Calculated properties

According to r²SCAN+rVV10, an N atom (in a molecule with no bond to the surface; bonded to C and N) of intact adsorbed 1,2,4-triazole on non-crystalline SiO2 carrying 4.1 Si-CH3 terminations per nm² of surface (at a coverage of 0.69/nm²) (remark: one small patch, and a learned potential made the glass) has a N–C bond length of 1.32 Å, a N–N bond length of 1.35 Å and a vertical distance above the highest heavy atom of the adsorbate-free surface of -3.5 Å.